Computed values

ωB97M-V/SMD//B3LYP-D4 with no outer waters gives the aqueous species Ti(OH)4(H2O)⁻ (trigonal bipyramidal, doublet) a Ti–OH Wiberg bond index (min) of 0.62, a max. WBI(Ti–OH) of 0.68 and a Wiberg bond order between Ti and coordinated water of 0.22.